First-principles data

compound	space group	system	method	remark	result
bare Cu(111)	-	I atom (bonded to 4 F, and to Cu of the surface) of intact adsorbed IF5, coverage 1.14 per nm²	r²SCAN on r²SCAN+rVV10 geometries	partly dissociated, with a bond stretched by over 18%	atoms-in-molecules (AIM) charge on I in the ground state 1.88 e; Q$_{Bader}$ of I (final state, incl. core-hole charge) 1.54 e; extra electrons in the adsorbate's Bader volumes with the core hole relative to the ground state (overestimate of charge transfer) 1.05
bare RuAl(110)	-	I atom (in ISi; bonded to Si) of reacted SiI4 (split into ISi (on Ru) and 3 × I (on Ru)), coverage 1.00 per nm²	r²SCAN on r²SCAN+rVV10 geometries	other products may be lower	atoms-in-molecules (AIM) charge on I in the ground state -0.52 e
clean Ru(0001)	-	I atom (in I3Ti; bonded to Ti, and to 3 Ru of the surface; one of 3 alike) of reacted TiI4 (split into I3Ti (on Ru) and I (on Ru)), coverage 0.99 per nm²	r²SCAN on r²SCAN+rVV10 geometries	other products may be lower	atoms-in-molecules (AIM) charge on I in the ground state -0.35 e; Q$_{Bader}$ of I (final state, incl. core-hole charge) -0.04 e; extra electrons in the adsorbate's Bader volumes with the core hole relative to the ground state (overestimate of charge transfer) 0.81; spread of initial-state I 3d5/2 binding-energy shifts over like sites (maximum minus minimum) 0.07 eV
amorphous Al2O3 with 7.2 OH per nm²	-	I atom (bonded to Si; accepting an H bond from O) of intact adsorbed SiH2I2, coverage 0.90 per nm²	r²SCAN on r²SCAN+rVV10 geometries	one small patch, and a learned potential made the glass; the surface is metastable, as it has a lower form; partly dissociated, with a bond stretched by over 18%; a bond of the surface opens	atoms-in-molecules (AIM) charge on I in the ground state -0.55 e; Q$_{Bader}$ of I (final state, incl. core-hole charge) 0.12 e; extra electrons in the adsorbate's Bader volumes with the core hole relative to the ground state (overestimate of charge transfer) 0.13
bare Si(100), with buckled dimers (p(2×2))	-	I atom (bonded to Hf, and to Si of the surface; one of 2 alike) of intact adsorbed HfI4, coverage 0.85 per nm²	r²SCAN on r²SCAN+rVV10 geometries	-	atoms-in-molecules (AIM) charge on I in the ground state -0.48 e; Q$_{Bader}$ of I (final state, incl. core-hole charge) 0.05 e; extra electrons in the adsorbate's Bader volumes with the core hole relative to the ground state (overestimate of charge transfer) 0.34
tetragonal copper dialuminide	I4/mcm	point defect I$_{i}$, another low site, I takes a site of Al and pushes that atom out, I next to 4 Cu and 12 Al, host Al displaced off the lattice sites, 0.18 Å from the nearest ideal Al site	DFT-r2SCAN	-	net Bader charge of iodine -0.54 e; I Bader volume 25.8 Å^3
clean C54-TiSi$_2$(001) slab	-	I atom (bonded to Si, and to Ti of the surface; one of 2 alike) of intact adsorbed SiH2I2, coverage 0.64 per nm²	r²SCAN on r²SCAN+rVV10 geometries	the thin slab distorts; the surface is metastable, as it has a lower form; at best metastable, as a reacted form is lower	atoms-in-molecules (AIM) charge on I in the ground state -0.52 e; Q$_{Bader}$ of I (final state, incl. core-hole charge) -0.06 e; extra electrons in the adsorbate's Bader volumes with the core hole relative to the ground state (overestimate of charge transfer) 0.87
amorphous SiO$_2$ surface with OH at an areal density of 4.1 nm⁻²	-	I atom (bonded to Hf; I-Hf 2.82 Å; one of 2 alike) of intact adsorbed HfI4, coverage 0.69 per nm²	r²SCAN on r²SCAN+rVV10 geometries	one small patch, and a learned potential made the glass; the surface is metastable, as it has a lower form	atoms-in-molecules (AIM) charge on I in the ground state -0.57 e; Q$_{Bader}$ of I (final state, incl. core-hole charge) 0.09 e; extra electrons in the adsorbate's Bader volumes with the core hole relative to the ground state (overestimate of charge transfer) 0.08
amorphous InGaZnO4 with 6.9 OH per nm²	-	I atom (bonded to Zn of the surface; accepting an H bond from O) of reacted SiH2I2 (split into SiH2 (on O), I (on Zn) and I (on In)), coverage 0.86 per nm²	r²SCAN on r²SCAN+rVV10 geometries	one small patch, and a learned potential made the glass; the surface is metastable, as it has a lower form; other products may be lower	atoms-in-molecules (AIM) charge on I in the ground state -0.51 e; Q$_{Bader}$ of I (final state, incl. core-hole charge) 0.17 e; extra electrons in the adsorbate's Bader volumes with the core hole relative to the ground state (overestimate of charge transfer) 0.30
amorphous Si3N4 with 4.3 NH2 and 4.3 NH per nm²	-	I atom (bonded to Si of the surface; accepting an H bond from N) of reacted HfI4 (split into HfI3 (on N) and I (on Si)), coverage 0.86 per nm²	r²SCAN on r²SCAN+rVV10 geometries	one small patch, and a learned potential made the glass; the surface is metastable, as it has a lower form; other products may be lower	atoms-in-molecules (AIM) charge on I in the ground state -0.58 e; Q$_{Bader}$ of I (final state, incl. core-hole charge) 0.06 e; extra electrons in the adsorbate's Bader volumes with the core hole relative to the ground state (overestimate of charge transfer) 0.29
amorphous HfO$_2$ surface with OH at an areal density of 6.7 nm⁻²	-	I atom (bonded to Hf, and to Hf of the surface) of intact adsorbed HfI4, coverage 0.84 per nm²	r²SCAN on r²SCAN+rVV10 geometries	one small patch, and a learned potential made the glass	atoms-in-molecules (AIM) charge on I in the ground state -0.60 e; Q$_{Bader}$ of I (final state, incl. core-hole charge) 0.06 e; extra electrons in the adsorbate's Bader volumes with the core hole relative to the ground state (overestimate of charge transfer) 0.15